DFT results

Task: estimate the r2SCAN+rVV10 result for the tantalum tungsten platinum selenide Ta2WPtSe8 (space group P3m1) (remark: without LO-TO splitting).
Answer: highest optical phonon frequency at Γ 293 1/cm

Q: What does r2SCAN meta-GGA give for the calcium indium copper phosphide Ca2InCuP2 (space group P-6m2)?
A: The wavenumber of the lowest-lying optical phonon at the Brillouin zone centre (negative if imaginary) is -168.5 1/cm.

Task: estimate the r2SCAN meta-GGA result for the indium tin bismuth antimonide In2Sn2BiSb (space group P-4m2).
Answer: D(E) averaged from about 0.4 eV below to about 0.4 eV above E_F 0.459 states/eV per atom

Task: estimate the r2SCAN meta-GGA result for intermetallic SrLaCu (space group Cmcm) (remark: without LO-TO splitting).
Answer: highest optical phonon frequency at Γ 131 1/cm